DFT results

| Compound | Space group | Functional | G_VRH [GPa] | Young's modulus (Voigt–Reuss–Hill average) [GPa] | C11 [GPa] | C12 [GPa] | C13 [GPa] | C33 [GPa] |
|---|---|---|---|---|---|---|---|---|
| LaNi2GeSb | P4/nmm, No. 129 | PET-OMat-S (machine-learned potential) | 33.31 | 90.18 | 172.4 | 60.22 | 75.61 | 157.6 |